* amorphous InGaZnO4 cooled from the melt at 3 K/ps, Zn atom (bonded to 4 O at 1.97 to 1.99 Å), undefected host, quenched structure no. 1: HSE06 on r2SCAN geometries (remark: such values missed their lab check; a learned potential made the glass) ⁶⁷Zn NQCC (C_Q) -18.2 MHz